First-principles data

rev-vdW-DF2 predicts that CH<sub>3</sub>OH* → CH<sub>2</sub>OH* + H* on Ru(0001) precovered with 1.3 cod nm⁻² (1.59 nm² cell, cod: 1,5-cyclooctadiene) (remark: this method missed its lab check on clean surfaces' barriers; any barrier to entering the layer is left out) has a transition-state energy referenced to the vapor-phase reactant of 0.15 eV.
r2SCAN-D4//ωB97X-D3(BJ) gives the pre-reaction complex of the gas-phase ligand exchange Ta(C<sub>2</sub>H<sub>5</sub>)F<sub>4</sub> + Zn(C<sub>2</sub>H<sub>5</sub>)<sub>2</sub> → Ta(C<sub>2</sub>H<sub>5</sub>)<sub>2</sub>F<sub>3</sub> + Zn(C<sub>2</sub>H<sub>5</sub>)F (singlet) (remark: not checked against measurements) an enthalpy at 298 K with respect to the infinitely separated reactants of -29.9 kJ/mol.
DD-PBE0 on HSE06 geometries predicts that gallium on the arsenic site adjacent to gallium on the arsenic site in zincblende GaAs (space group F-43m, no. 216) (charge +1, spin 1/2, about Cs symmetry, nucleus: Ga with 5 Ga at 2.38 to 2.91 Å, part of the defect, 2.91 Å from the atom with the most spin) (remark: the ground state is unsure) has a spin density integrated over the atom's Voronoi cell of -0.007 electrons.
HSE06 on HSE06+D3(BJ) geometries predicts that a Mo atom (bonded to 5 S at 2.36 to 2.37 Å; 2.4 Å from the defect's centre; 2.9 Å into the monolayer MoS2 from the other interface) at an S vacancy (charge +1; spin moment 1 μB; 1.5 Å into the monolayer MoS2 from the interface) in a stack of 1L MoS<sub>2</sub> covered by amorphous SiO<sub>2</sub> (remark: one small model of the interface; includes a wider rearrangement of the stack; atoms move off their sites) has an IAO atomic charge of molybdenum in the electronic ground state of 0.42 e.
PBEsol on HSE06 geometries predicts that a nitrogen-on-oxygen substitution adjacent to an aluminum-on-zirconium substitution in ordered Hf<sub>0.5</sub>Zr<sub>0.5</sub>O<sub>2</sub> (space group Pc, no. 7) (polar orthorhombic phase, Hf and Zr in alternate (001) planes, charge +1, spin 1/2, on the O site with 1 Hf and 2 Zr at a mean 2.11 Å, about C1 symmetry, nucleus: Zr with 7 O at 2.09 to 2.31 Å, 3.13 Å from the atom with the most spin) has a ⁹¹Zr nuclear quadrupole coupling constant (NQCC) of 23.5 MHz and a spin density integrated over the atom's Voronoi cell of 0.010 electrons.
r2SCAN+rVV10 gives the reaction Zn-O + H2 → Zn-H + H-O of one molecule with one Zn-O bond in glassy ZnSnO<sub>3</sub> (at one 2 Å bond picked for a low transition state, with the attacked Zn bonded to 4 O, and the leaving O to 1 Zn and 2 Sn at angles of 102° and 117° to the bond, in the product) (remark: a learned potential made the glass; other bonds change too; reducing the cations instead may be far more favourable) a net Bader charge of the zinc atom under attack of 1.13 e, a Bader charge of the leaving oxygen of -1.30 e, a Bader charge of the molecule's attacking hydrogen of -0.31 e and a net Bader charge on the transferring H of 0.57 e.
binary-encounter-Bethe (BEB) theory on G0W0 levels//ωB97X-D3(BJ) gives gaseous TeO2Cl (name: chlorodioxotellurium) (remark: not checked against measurements) a Maxwellian EII rate coefficient at kT_e = 2 eV of 1.6e-16 m³/s, a Maxwellian EII rate coefficient at kT_e = 3 eV of 1.6e-15 m³/s, a Maxwellian EII rate coefficient at kT_e = 5 eV of 1.2e-14 m³/s and a Maxwellian EII rate coefficient at kT_e = 10 eV of 6.8e-14 m³/s.
RPBE//rev-vdW-DF2 gives the reaction cyclo[CH(SiI2)CHCHCHCH]* → (Cp)* + SiI2* on Si-terminated Mo5Si3(110) an activation barrier relative to the adsorbed reactant of 0.89 eV.
r2SCAN ΔSCF on r2SCAN+rVV10 geometries gives a Hf atom (in C9H17HfN2; bonded to 2 N and 5 C, and to F of the surface) of reacted HfCp(NMe2)3 (split into C9H17FHfN2 (with F from the slab, with no bond to the surface) and C2H6N (on Si)) on F-terminated Si(100)-(2×1) (one F per dimer atom) (coverage 0.85 per nm²) (remark: not checked against measurements; other products may be lower; less sure for a transition metal in a compound) a Hf 4f7/2 XPS chemical shift relative to hafnium bonded to 3 N and 5 C in gaseous cyclopentadienyl tris(dimethylamino)hafnium of 1.05 eV, an initial-state part of the Hf 4f7/2 shift (relative to Hf bonded to 3 N and 5 C in gaseous HfCp(NMe2)3) of 1.84 eV and a final-state (screening) part of the Hf 4f7/2 shift (relative to Hf bonded to 3 N and 5 C in gaseous HfCp(NMe2)3) of -0.79 eV.
PBE0-D3(BJ)/SMD//B3LYP-D4 with no outer waters and a literature proton hydration energy gives the acid ionization [Ti(C<sub>6</sub>H<sub>4</sub>O<sub>2</sub>)<sub>2</sub>(H<sub>2</sub>O)<sub>2</sub>](aq) ⇌ H⁺(aq) + [Ti(C<sub>6</sub>H<sub>4</sub>O<sub>2</sub>)<sub>2</sub>(OH)(H<sub>2</sub>O)]⁻(aq) (ligand, in any protonation state: catecholate) (remark: the same calculation in ωB97M-V/SMD missed its lab check; the method's mean absolute error on like measurements is 4.1 log units) a pK_a at 25 °C of 2.4.
r2SCAN+rVV10 predicts that the band of the symmetric N-H stretch of NH2 bonded to Si (2 modes per cell) at the reacting site before the step N-H* + HfCl4 → N-HfCl3* + HCl on amorphous Si<sub>3</sub>N<sub>4</sub> slab bearing 4.3 NH<sub>2</sub> and 4.3 NH per square nanometer of surface (1.2 nm² cell) (remark: such values missed their lab check in r2SCAN+rVV10; one small patch, and a learned potential made the glass) has a mean harmonic wavenumber weighted by IR intensity of 3486 cm⁻¹, a 0→1 transition wavenumber (Morse oscillator estimate) of 3328 cm⁻¹ and a harmonic frequency with H replaced by D of 2520 cm⁻¹.
RPBE predicts that Hf hopping along the coincidence-site interface of Cu(111) with Si-terminated cubic 3C-SiC(111) (matched at 13:9 surface cells, rotated by 13.9°, SiC strained by -1.4% and -1.4%) (remark: the same calculation in r2SCAN missed its lab check; an idealized interface) has a ΔE<sub>seg</sub> (reference: most stable solute site in bulk Cu, negative = segregation favored) of -0.90 eV.
rev-vdW-DF2 with spin-orbit coupling gives a bilayer of GaSe-type GaInSe2 (Se-In-Ga-Se from the bottom) on GaSe-type GaInSe2 (Se-Ga-In-Se from the bottom) in AbbA BccB stacking (sites lettered from the bottom, anions in capitals) (remark: not checked against measurements) an average electrostatic potential at the top-layer atoms relative to the bottom-layer atoms of -13.3 mV.
DFT-HSE06 gives C on Ge's site next to N on Ge's site in diamond-cubic Ge (space group Fd-3m) (in its lowest form at each charge) (remark: a charge isn't stable at this strain) an ε(0/-1) − E<sub>VBM</sub> at ΔV/V = +1.5% (hydrostatic) of 0.348 eV and a (0/-1) transition level above the valence band maximum under +2% biaxial (001) in-plane strain, for the lowest-energy orientation of 0.170 eV.
r2SCAN+rVV10 gives the reaction Ta-N + CH3OH → Ta-OCH3 + H-N of one molecule with one Ta-N bond in glassy Ta<sub>3</sub>N<sub>5</sub> (at one 1.98 Å bond picked for a low transition state, with the attacked Ta bonded to 5 N, and the leaving N to 3 Ta at angles of 95° and 159° to the bond) (remark: not checked against measurements; a learned potential made the glass; other bonds change too; the search is unsure in glasses with a metal) a pre-reaction complex (PRC) formation energy from the free gas molecule and the empty glass host of 0.54 eV.
HSE06 ΔSCF on r2SCAN geometries gives an O atom (neighbours Ga at 1.80 Å (which has 4 O), Ga at 1.85 Å (3 O), Zn at 1.91 Å (4 O); 2.83 Å from the defect) at an O vacancy holding two H (charge 0; as two H on metals; the missing O was bonded to 3 Ga; nearest metals Ga at 1.8 Å, Ga at 2.1 Å, Ga at 2.2 Å, Zn at 3.4 Å and Ga at 3.5 Å) in amorphous oxide of Ga and Zn in the atomic ratio 2:1 (remark: not checked against measurements; a learned potential made the glass) an O 1s XPS binding energy shift vs. the mean over O atoms in the defect-free film of -0.43 eV.
RPBE on rescaled r2SCAN geometries gives a free-standing 1.05 nm diameter [110] nanowire of PtAl2 (space group Fm-3m) (21 atoms per repeat, as Al14Pt7) (remark: not checked against measurements; partly reconstructed from the ideal cut) an energy per atom relative to the bulk crystal at 0 K of 0.499 eV/atom and an excess energy normalized by the nominal surface area at 0 K of 1.19 J/m².
DFT-r2SCAN predicts that rutile-phase GeO<sub>2</sub> (space group P42/mnm) with 4.17% of the Ge atoms replaced by Hf (1.5×10²¹ cm⁻³) (periodic array of neutral dopants, at the undoped r2SCAN lattice, no spin-orbit coupling) (remark: the same calculation in HSE06 missed its lab check) has a calculated E<sub>g</sub>(doped) − E<sub>g</sub>(undoped), taken between host-like band edges of 0.221 eV.
rev-vdW-DF2 gives the surface reaction CHCHCHCHCHCO_ads → CHCHCHCHCH_ads + CO_ads over Rh(100) (remark: this method missed its lab check) an activation barrier relative to the adsorbed reactant of 0.67 eV.
DFT-r2SCAN predicts that antipolar orthorhombic (Pbca) Hf0.25Zr0.75O2 with La on 12.5% of the cation sites and compensating vacancies on 3.12% of the O sites (stress-free, one quasi-random Zr21Hf7La4O62 cell) (remark: not checked against measurements; the polar phase is strongly distorted) has a total energy difference with respect to the polar Pca2_1 polymorph of 3.7 meV per formula unit.
DFT-r2SCAN gives an O atom (neighbours Ga at 1.87 Å (which has 5 O), Ga at 2.11 Å (3 O), In at 2.23 Å (6 O), In at 2.30 Å (5 O); 2.84 Å from the defect) at an O vacancy holding one H (charge -1; as H on metal; the missing O was bonded to 3 In and 1 Ga; nearest metals Ga at 1.9 Å, In at 2.4 Å, In at 2.6 Å, In at 2.7 Å and In at 3.1 Å) in amorphous oxide of In and Ga in the atomic ratio 1:1 (remark: such values missed their lab check; a learned potential made the glass; it may ionize in a larger cell; metals trap two of the electrons, and in HSE06 such forms are almost never as stable as charge +1; includes a lasting rearrangement of the glass) a ¹⁷O NMR quadrupolar coupling parameter C_Q of 2.19 MHz and an electric field gradient asymmetry parameter of 0.63.
DD-PBE0 on HSE06 geometries gives an oxygen monovacancy adjacent to a gallium-on-titanium substitution in rutile TiO<sub>2</sub> (space group P4<sub>2</sub>/mnm, no. 136) (charge 0, spin 1/2, about C1 symmetry, nucleus: O with 3 Ti at 1.85 to 2.02 Å, 2.02 Å from the atom with the most spin) (remark: the defect's images may have set the spin's place) an isotropic ¹⁷O hyperfine constant A<sub>iso</sub> of 5.62 MHz, an electron–nuclear dipolar coupling constant T for ¹⁷O (A∥ = A<sub>iso</sub> + 2T) of -2.69 MHz, a ¹⁷O quadrupole coupling constant of 1.19 MHz and a spin density integrated over the atom's Voronoi cell of 0.012 electrons.
PW6B95-D3(BJ)//ωB97X-D3(BJ) predicts that the gas-phase oxygen transfer Ru(CH2CHCHCH2)(CO)2 + N2O → RuO(CH2CHCHCH2)(CO)2 + N2 (remark: the same calculation in ωB97M-V missed its lab check on transition metals' reaction enthalpies) has an enthalpy change of the reaction at 298 K of -84.2 kJ/mol.
r2SCAN+rVV10 predicts that wurtzite ZnO with lanthanum substituted on 12.5% of cation sites and a compensating cation-vacancy concentration of 6.25% of cation sites (stress-free, one quasi-random Zn39La6O48 cell, uniform polarization reversal through the layered hexagonal structure) has an average relative displacement of anions and cations on polarization reversal of 1.287 Å and an effective charge per anion over the polarisation reversal path of -2.00 e.
optB88-vdW//rev-vdW-DF2 predicts that Si<sub>3</sub>H<sub>8</sub> adsorbed on the Si-terminated Mo<sub>3</sub>Si(110) surface precovered with 8.9 Si atoms/nm² (1.35 nm² cell) (remark: the same calculation in rev-vdW-DF2 missed its lab check on clean surfaces) has a binding energy to the surface (negative if bound) of -0.71 eV.
optB88-vdW//rev-vdW-DF2 gives oxygen adatom layer on the aluminum-terminated Ni<sub>2</sub>Al<sub>3</sub>(10-11) surface (1.21 nm² cell) (remark: not checked against measurements; the surface itself rearranges; may be far too high, as forms that rebuild the surface were set aside) an average formation energy per adsorbate at a coverage of 13.2 nm⁻², relative to gas-phase O<sub>2</sub> of -4.63 eV and an average formation energy per adsorbate at a coverage of 15.7 nm⁻², relative to gas-phase O<sub>2</sub> of -4.47 eV.
PBEsol on HSE06 geometries gives a manganese-on-silicon substitution in sinoite (Si<sub>2</sub>N<sub>2</sub>O) (charge -2, spin 5/2, about C1 symmetry, nucleus: Mn with 1 O at 1.92 Å and 3 N at 1.99 to 2.02 Å, part of the defect and with the most spin) (remark: transition-metal guests' couplings missed their lab check; the orbital term is left out, and may be large) a ⁵⁵Mn Fermi contact parameter of -95.7 MHz and a dipolar part T of the ⁵⁵Mn hyperfine interaction (A∥ = a<sub>iso</sub> + 2T) of 0.97 MHz.
rev-vdW-DF2 predicts that the reaction AlH(CH3)2* → Al(CH3)2* + H* on Al/Ir-terminated IrAl(110) precovered with 15.6 Ir per nm² (1.02 nm² cell) (remark: this method puts whole depositions too far uphill; a bond is so stretched that an adsorbate may be little more than its pieces; a pose with a barely broken bond is lower; an adsorbed state may be short-lived; it may split as it lands) has a reaction energy with each species adsorbed separately of -0.12 eV.
DFT-PBEsol predicts that Cu substituting for Zr at an ⟨a⟩-type edge dislocation on the prismatic plane in Zr (space group P6<sub>3</sub>/mmc, no. 194) (Burgers vector 1/3⟨11-20⟩, line along [0001], glide plane (1-100), one defect per 10.2 Å of line) (remark: the same calculation in r2SCAN missed its lab check in other metals) has a segregation energy to the dislocation, sign chosen so that positive means attraction of 0.83 eV.
optB88-vdW//rev-vdW-DF2 gives adsorbed atomic H on Al/Co-terminated, (110)-oriented CoAl predosed with Cl to a coverage of 6.6 × 10¹⁴ atoms/cm² (0.91 nm² cell) (remark: the same calculation in rev-vdW-DF2 missed its lab check on clean surfaces) a formation energy E<sub>f</sub> with respect to gaseous H<sub>2</sub> of -0.43 eV and a weakening of adsorption relative to the clean surface (positive if weaker) of 0.25 eV.
RPBE + harmonic transition-state theory on rescaled r2SCAN geometries and vibrations gives interstitial fluorine (F<sub>i</sub>) diffusion in NbC (niobium carbide) (space group Fm-3m, no. 225) (at rest F takes a site of C and pushes that atom out, under 1 bar of F2, as if the solution stayed dilute and no compound formed) (remark: not checked against measurements; the defect's cell may have distorted, which slightly raises its energy; one saddle of the network is mostly a move of host atoms, with an assumed prefactor) a log₁₀[Φ/(atoms m⁻¹ s⁻¹)] at 100 °C of -35.5, a log₁₀[Φ/(atoms m⁻¹ s⁻¹)] at 400 °C of -11.8 and a log₁₀[Φ/(atoms m⁻¹ s⁻¹)] at 800 °C of -0.7.
RPBE gives a 4-atom bismuth nucleus on the clean TaC(100) surface (lowest form found, unreacted with the surface) (remark: the same calculation in r2SCAN+rVV10 missed its lab check) an energy gain per atom on clustering of isolated adatoms (positive if clustering is favourable) of -0.11 eV, a dissociation energy for loss of one atom as an isolated adatom of -0.16 eV, an E<sub>bind</sub> per atom, free-atom reference (positive = stable) of 2.16 eV and a fragmentation energy, N → 2 + 2 atoms, both fragments adsorbed of 0.16 eV.